DFT results

formula  symmetry  case  method  remark  result
K2SnO3  Pnma  neutral O vacancy (next to 1 Sn), 24-atom cell  HSE06  -  calculated widest gap near the Fermi level 2.852 eV; calculated gap between filled and empty levels 2.852 eV
Ga4As3Sb  R3m  Si substituting for Ga (site 1 of 4), 6.25% Si  PBE  -  lattice constant a 4.169 Å; lattice constant c 40.51 Å; mean distance from the doped site to its 4 nearest neighbours 2.469 Å; change in volume per atom 0.355 %
TiZrO4  I41/a  -  rigid-ion Morse (force field)  -  volume 11 Å³/atom
CuAl2-type Ta2Ni  I4/mcm  (101) surface, 5.8 Å film  PBE  -  mean distance to the nearest neighbour 2.539 Å; distance between the film's outermost nuclei 4.132 Å; shortest distance between two atoms 2.469 Å
GaSb  P4/nmm, No. 129  -  LDA  -  density of states within about 0.4 eV of the Fermi level 0.320 states/eV per atom
WTa  Cmmm, No. 65  (100) face, 6.4 Å film  PBEsol  -  density of states within about 0.2 eV of the Fermi level 1.572 states/eV per atom
W4SeTe7  Pm  -  optB86b-vdW  -  calculated band gap 0.0 eV
ZnF2  Pbcn  Cu substituting for Zn, 12.5% Cu  r2SCAN0+D4  -  calculated gap between filled and empty levels 6.058 eV; net spin moment of the cell 1 μB; largest spin moment on one atom 0.865 μB
ZnMg2O3  P2/m, No. 10  Al incorporated on the Zn sublattice (Al(Zn)), 1 in 8  AM05  doubtful: it includes the strain energy of another functional's geometry  substitution energy -1.4 eV
Ga2InAlS6  R3, No. 146  -  PBEsol  -  mean electron mass 0.11 m_e
ZnCd2S2Se  I-4m2, No. 119  (100) face, 4.1 Å film  LDA  -  calculated band gap 1.9 eV
Zn2CuMn  P4/mmm, No. 123  -  PBE  -  lattice constant a 2.713 Å; lattice constant c 7.184 Å; density 7.830 g/cm³; mean distance to the nearest neighbour 2.623 Å; shortest distance between two atoms 2.619 Å